Calculated properties

Cu2PbSb2Sr [P-3m1] by BEEF-vdW -> electronic DOS in a window of about ±0.2 eV centered on the Fermi energy 0.152 states/eV per atom
Ti3W [Pm-3n] by WC -> electronic DOS in a window of about ±0.2 eV centered on the Fermi energy 2.022 states/eV per atom
WTiGeSi3 [P4/mmm] by DFT-PBEsol -> elastic stiffness constant C33 356.5 GPa, elastic stiffness constant C44 186.1 GPa, Poisson's ratio (Voigt–Reuss–Hill average) 0.189, longitudinal acoustic velocity (polycrystalline average) 6.863 km/s, S-wave velocity of the polycrystalline material 4.252 km/s, Debye temperature from elastic wave velocities 579.4 K
GeSi3 [R3m], +1.6% biaxial strain in the (0001) plane, other dimensions held by DFT-PBEsol -> ΔE vs. the undeformed cell 7.041 meV/atom, average of the two in-plane principal stresses (tension taken as positive) 3.319 GPa
CSiY3 [Pm-3m] by BEEF-vdW -> electronic DOS in a window of about ±0.2 eV centered on the Fermi energy 0.436 states/eV per atom
GeSi2Sn3 [Imm2], -0.5% biaxial strain in the (001) plane by DFT-HSE06 (remark: without LO-TO splitting) -> ω_max(Γ) 394 1/cm
IrTeCl [P3m1] by PET-MAD-S 1.6+D3(BJ) (machine-learned potential) -> VRH shear modulus G 22.73 GPa, E_Hill 57.86 GPa, elastic stiffness constant C11 122.5 GPa, elastic stiffness constant C12 42.91 GPa, elastic stiffness constant C13 20.74 GPa, elastic stiffness constant C33 38.65 GPa
Cu6SnW [P4/mmm] by DFT-PBEsol -> softest optical mode frequency at q = 0 (negative if unstable) 10.93 1/cm
AgAl3Si2Y3 [P-62m] by DFT-PBEsol (remark: doubtful) -> electronic DOS in a window of about ±0.2 eV centered on the Fermi energy 0.494 states/eV per atom
O3PtSr [Imma], +2% biaxial strain in the (100) plane by HISS -> cell volume per atom 12.4 Å3/atom
BeCu2S3SeSn [P1] by DFT-PBEsol -> cell volume per atom 18.7 Å3/atom
HfS6TiZr [Cm], -1.2% uniaxial strain along [010] by PET-OMAD-S+D3(BJ) (machine-learned potential) -> cell volume per atom 19.1 Å3/atom
SSe2Sn2Te [P3m1] by DFT (LDA) -> electronic DOS in a window of about ±0.2 eV centered on the Fermi energy 0.238 states/eV per atom
Si3Sn [P-4m2], -1.5% uniaxial strain along [100] by WC -> computed Eg 0.00 eV
HfNTa [Cmmm] by PET-OMAD-S (machine-learned potential) -> VRH shear modulus G 112.0 GPa, E_Hill 288.5 GPa, Poisson's ratio (Voigt–Reuss–Hill average) 0.289, longitudinal acoustic velocity (polycrystalline average) 5.083 km/s, S-wave velocity of the polycrystalline material 2.771 km/s, Debye temperature from elastic wave velocities 380.2 K
Ag2CdPbTe4 [I-42m] by PET-OMat-S (machine-learned potential) -> softest optical mode frequency at q = 0 (negative if unstable) 27.88 1/cm
HgNa2SSe3Si [Cm] by DFT-PBEsol -> bulk modulus B0 29 GPa
Mg2O4Si [Cmc21], +1.2% biaxial strain in the (001) plane by DFT-r2SCAN -> softest optical mode frequency at q = 0 (negative if unstable) 98.37 1/cm, ε∞ (isotropic average) 3.100, long-wavelength refractive index n∞ averaged over polarisation directions 1.761 [expt.: unstrained Mg2O4Si (olivine): refractive index = 1.651 (at 589 nm, mean index)]
HfTi2GeO8 [Pmmm] by DFT-r2SCAN -> volumetric mass density 6.118 g/cm^3, mean NN distance 1.947 angstrom, unit-cell parameter a 3.005 angstrom, lattice constant b 6.545 angstrom, c lattice constant 6.553 angstrom, average nearest-neighbor distance at the 6-coordinate Ti site 1.969 angstrom
Nb2NiTi [P4mm] by DFT-HSE06 (remark: doubtful) -> average electron speed at the Fermi level 2.772 10⁵ m/s
BiKSeTe [R3m] by DFT-PBEsol -> softest optical mode frequency at q = 0 (negative if unstable) 70.11 1/cm, average κL at 300 K 1.631 W m⁻¹ K⁻¹, κL perpendicular to c at 300 K 1.860 W m⁻¹ K⁻¹, c-axis phonon thermal conductivity κph at T = 300 K 1.173 W m⁻¹ K⁻¹, average lattice thermal conductivity of the isotopically pure crystal at 300 K 1.641 W m⁻¹ K⁻¹
CaSbSr [I4/mmm], at 2 GPa by vdW-DF-C09 (remark: without LO-TO splitting) -> ω_max(Γ) 226 1/cm
Al3CoGe2Nb3 [P-62m] by WC -> cell volume per atom 15.1 Å3/atom
BiNaSrZn [F-43m] by SevenNet-0 (machine-learned potential) -> bulk modulus B0 25 GPa